Computed values

formula & space group & theory & remark & magnetic moment per atom [μ_B/atom] \\
\hline
Ac2SeS2 & Pnma & r2SCAN+D4 & - & 0.00 \\
GaTiF6 & R-3 & r2SCAN & the magnetic order is undecided & 0.12 \\